r2SCAN+U gives LaFeTeO6 (space group P-31c) a V$_{zz}$(Te) of 1.33 ×10²¹ V/m², a η$_{Q}$(Te) of 0.00, a V$_{zz}$(O) of 9.52 ×10²¹ V/m², a η$_{Q}$(O) of 0.45, a magnitude of C$_{Q}$(O) of 5.89 MHz and a maximum oxygen nuclear quadrupole resonance (NQR) frequency of 1.70 MHz.
r2SCAN predicts that Sc$_{6}$P$_{5}$S (space group C2/m, No. 12) has a V$_{zz}$(S) of 0.05 ×10²¹ V/m², a η$_{Q}$(S) of 0.04, a magnitude of C$_{Q}$(S) of 0.088 MHz and a maximum sulfur nuclear quadrupole resonance (NQR) frequency of 0.044 MHz.
r2SCAN predicts that Ir$_{2}$NiW (space group I4/mmm, No. 139) has a V$_{zz}$(W) of -6.80 ×10²¹ V/m², a η$_{Q}$(W) of 0.00, a V$_{zz}$(Ni) of -0.90 ×10²¹ V/m², a η$_{Q}$(Ni) of 0.00, a magnitude of C$_{Q}$(Ni) of 3.53 MHz and a maximum nickel nuclear quadrupole resonance (NQR) frequency of 1.77 MHz.
r2SCAN gives Ag4Zn7Ga (space group P-3m1) a V$_{zz}$(Ga) of -3.61 ×10²¹ V/m², a η$_{Q}$(Ga) of 0.00, a magnitude of C$_{Q}$(Ga) of 14.9 MHz and a maximum gallium nuclear quadrupole resonance (NQR) frequency of 7.46 MHz.
r2SCAN+U gives MnCr2VO6 (space group P1) a V$_{zz}$(Mn) of 3.35 ×10²¹ V/m², a η$_{Q}$(Mn) of 0.19, a magnitude of C$_{Q}$(Mn) of 26.7 MHz, a maximum manganese nuclear quadrupole resonance (NQR) frequency of 7.96 MHz, a V$_{zz}$(V) of 7.16 ×10²¹ V/m² and a η$_{Q}$(V) of 0.08.
r2SCAN+rVV10 predicts that Pa$_{2}$TlS$_{5}$ (space group I4/mcm, No. 140) has a V$_{zz}$(Tl) of -1.69 ×10²¹ V/m² and a η$_{Q}$(Tl) of 0.00.
r2SCAN gives Sn$_{2}$Ag$_{2}$Sr (space group I4/mmm, No. 139) a V$_{zz}$(Sr) of 1.33 ×10²¹ V/m², a η$_{Q}$(Sr) of 0.00, a magnitude of C$_{Q}$(Sr) of 9.78 MHz, a maximum strontium nuclear quadrupole resonance (NQR) frequency of 1.63 MHz, a V$_{zz}$(Ag) of -1.13 ×10²¹ V/m² and a η$_{Q}$(Ag) of 0.00.
r2SCAN predicts that Sn$_{2}$GaSc$_{8}$ (space group C2/m, No. 12) has a V$_{zz}$(Ga) of 4.09 ×10²¹ V/m², a η$_{Q}$(Ga) of 0.16, a magnitude of C$_{Q}$(Ga) of 16.9 MHz, a maximum gallium nuclear quadrupole resonance (NQR) frequency of 8.48 MHz, a V$_{zz}$(Sn) of 8.85 ×10²¹ V/m² and a η$_{Q}$(Sn) of 0.26.
r2SCAN gives YTaP$_{2}$O$_{12}$S (space group Cc, No. 9) a V$_{zz}$(S) of -2.82 ×10²¹ V/m², a η$_{Q}$(S) of 0.34, a magnitude of C$_{Q}$(S) of 4.73 MHz and a maximum sulfur nuclear quadrupole resonance (NQR) frequency of 2.41 MHz.
r2SCAN+U predicts that CaCuO2 (space group Cmmm) has a V$_{zz}$(Ca) of -2.62 ×10²¹ V/m², a η$_{Q}$(Ca) of 0.06, a magnitude of C$_{Q}$(Ca) of 2.59 MHz and a maximum calcium nuclear quadrupole resonance (NQR) frequency of 0.554 MHz.
r2SCAN predicts that RuAg$_{3}$F$_{6}$ (space group P2$_{1}$/c, No. 14) has a V$_{zz}$(Ru) of -21.6 ×10²¹ V/m², a η$_{Q}$(Ru) of 0.02, a magnitude of C$_{Q}$(Ru) of 241 MHz and a maximum ruthenium nuclear quadrupole resonance (NQR) frequency of 72.2 MHz.
r2SCAN gives LaY2Mg2 (space group Cmcm) a V$_{zz}$(La) of 4.19 ×10²¹ V/m², a η$_{Q}$(La) of 0.08, a magnitude of C$_{Q}$(La) of 20.9 MHz and a maximum lanthanum nuclear quadrupole resonance (NQR) frequency of 4.47 MHz.
r2SCAN gives SnAgLa$_{6}$ (space group I4/mmm, No. 139) a V$_{zz}$(Ag) of -4.22 ×10²¹ V/m², a η$_{Q}$(Ag) of 0.00, a V$_{zz}$(Sn) of -1.54 ×10²¹ V/m² and a η$_{Q}$(Sn) of 0.00.
r2SCAN gives FeGeOSe (space group Pca2$_{1}$, No. 29) a V$_{zz}$(Fe) of 11.8 ×10²¹ V/m², a η$_{Q}$(Fe) of 0.53, a V$_{zz}$(Ge) of -12.7 ×10²¹ V/m², a η$_{Q}$(Ge) of 0.61, a magnitude of C$_{Q}$(Ge) of 60.1 MHz and a maximum germanium nuclear quadrupole resonance (NQR) frequency of 9.70 MHz.
r2SCAN+U+rVV10 predicts that (NH$_{4}$)$_{2}$Cu$_{2}$P$_{6}$O$_{18}$·8H$_{2}$O (space group P-1, No. 2) has a V$_{zz}$(N) of 0.54 ×10²¹ V/m², a η$_{Q}$(N) of 0.86, a magnitude of C$_{Q}$(N) of 0.267 MHz and a maximum nitrogen nuclear quadrupole resonance (NQR) frequency of 0.258 MHz.
r2SCAN+U predicts that Sr$_{2}$FeP$_{3}$O$_{12}$ (space group C2/c, No. 15) has a V$_{zz}$(Sr) of -4.62 ×10²¹ V/m², a η$_{Q}$(Sr) of 0.54, a magnitude of C$_{Q}$(Sr) of 34.1 MHz, a maximum strontium nuclear quadrupole resonance (NQR) frequency of 5.54 MHz, a V$_{zz}$(Fe) of 7.72 ×10²¹ V/m² and a η$_{Q}$(Fe) of 0.34.
r2SCAN+U gives Mo(PO₄)F (space group C2/m) a V$_{zz}$(Mo) of 10.7 ×10²¹ V/m², a η$_{Q}$(Mo) of 0.69, a magnitude of C$_{Q}$(Mo) of 5.67 MHz, a maximum molybdenum nuclear quadrupole resonance (NQR) frequency of 1.58 MHz, a V$_{zz}$(P) of 1.84 ×10²¹ V/m² and a η$_{Q}$(P) of 0.32.
r2SCAN+U+rVV10 predicts that Cu$_{2}$Bi$_{2}$CaSr$_{2}$O$_{8}$ (space group Ccc2, No. 37) has a V$_{zz}$(Cu) of -3.77 ×10²¹ V/m², a η$_{Q}$(Cu) of 0.09, a magnitude of C$_{Q}$(Cu) of 20.0 MHz and a maximum copper nuclear quadrupole resonance (NQR) frequency of 10.0 MHz.
r2SCAN predicts that ReTm$_{2}$C$_{2}$ (space group Pnma, No. 62) has a V$_{zz}$(Re) of -46.9 ×10²¹ V/m², a η$_{Q}$(Re) of 0.62, a magnitude of C$_{Q}$(Re) of 2200 MHz and a maximum rhenium nuclear quadrupole resonance (NQR) frequency of 620 MHz.
r2SCAN+U gives CdCr2PaO8 (space group I-4m2) a V$_{zz}$(Cd) of 5.21 ×10²¹ V/m² and a η$_{Q}$(Cd) of 0.00.
r2SCAN gives SnMo$_{4}$GeC$_{2}$ (space group P-6m2, No. 187) a V$_{zz}$(Sn) of -27.3 ×10²¹ V/m², a η$_{Q}$(Sn) of 0.00, a V$_{zz}$(Ge) of -13.2 ×10²¹ V/m², a η$_{Q}$(Ge) of 0.00, a magnitude of C$_{Q}$(Ge) of 62.6 MHz and a maximum germanium nuclear quadrupole resonance (NQR) frequency of 10.4 MHz.
r2SCAN predicts that Sc3Pd12Bi (space group P4/mmm) has a V$_{zz}$(Bi) of 9.48 ×10²¹ V/m², a η$_{Q}$(Bi) of 0.00, a magnitude of C$_{Q}$(Bi) of 96.7 MHz and a maximum bismuth nuclear quadrupole resonance (NQR) frequency of 16.1 MHz.
r2SCAN predicts that Zn$_{5}$Cu$_{2}$Ni$_{5}$ (space group C2/m, No. 12) has a V$_{zz}$(Cu) of 1.86 ×10²¹ V/m², a η$_{Q}$(Cu) of 0.27, a magnitude of C$_{Q}$(Cu) of 9.90 MHz and a maximum copper nuclear quadrupole resonance (NQR) frequency of 5.01 MHz.
r2SCAN predicts that InPd$_{2}$La (space group P6$_{3}$/mmc, No. 194) has a V$_{zz}$(La) of -7.74 ×10²¹ V/m², a η$_{Q}$(La) of 0.00, a magnitude of C$_{Q}$(La) of 38.6 MHz, a maximum lanthanum nuclear quadrupole resonance (NQR) frequency of 8.27 MHz, a V$_{zz}$(In) of 18.5 ×10²¹ V/m² and a η$_{Q}$(In) of 0.00.